Compound	Space group	System	Method	Remark	Specific surface energy [J/m2]
(110)-oriented zirconium germanate surface	I41/amd, tetragonal	7.1 Å slab	HSE06	-	1.13
(010)-oriented TiCoNi4Al4 surface	Cm, monoclinic	4.1 Å slab	HSE06	doubtful: it includes the strain energy of another functional's geometry	1.88
BaCuGe3	I4mm	(100) surface, 9.0 Å film	PET-OMat-S (machine-learned potential)	-	0.55
Ti3MoSi4	Cmc21	(010) surface, 9.9 Å film	r2SCAN	-	2.43
(110)-oriented NbAu surface	P4/mmm, tetragonal	12.0 Å slab	PBEsol	-	2.06
(10-10)-oriented ZrRhAs surface	P-62m, hexagonal	5.7 Å slab	HSEsol	doubtful: it includes the strain energy of another functional's geometry	2.29
(110)-oriented M-yttrium tantalate surface	-	9.5 Å slab	OFR2	doubtful: it includes the strain energy of another functional's geometry	1.23
(11-20)-oriented Co3Ni surface	R-3m, rhombohedral	6.1 Å slab	HSE06	doubtful: it includes the strain energy of another functional's geometry	1.86
(100)-oriented MgCd4S5 surface	I-4m2, tetragonal	8.2 Å slab	PBEsol	-	0.46
(110)-oriented Ta2Se3 surface	P21/m, monoclinic	5.9 Å slab	GAM	doubtful: it includes the strain energy of another functional's geometry	0.06
(010)-oriented Sc6Ir5Pt surface	Cmmm, orthorhombic	19.9 Å slab	LDA	doubtful: it includes the strain energy of another functional's geometry	2.43
(10-10)-oriented Ti2PtAl3 surface	P63/mmc, hexagonal	8.9 Å slab	HSE06	doubtful: it includes the strain energy of another functional's geometry	1.69
(101)-oriented MgHf2Ir3 surface	P4/mmm, tetragonal	12.0 Å slab	LDA	doubtful: it includes the strain energy of another functional's geometry	2.86
(10-11)-oriented RhPd4 surface	R-3m, rhombohedral	9.4 Å slab	PET-OMat-S (machine-learned potential)	-	1.59
(010)-oriented Ta3V2Mo3 surface	Immm, orthorhombic	11.2 Å slab	SevenNet-0 (machine-learned potential)	-	2.53
(001)-oriented thallium astatide surface	Fm-3m, cubic	3.5 Å slab	HSE06	-	0.10